First-principles data

tetragonal K<sub>2</sub>CoI<sub>4</sub> in P-42<sub>1</sub>c, no. 114
functional: DFT-r2SCAN
magnetic moment: 0.43 μB/atom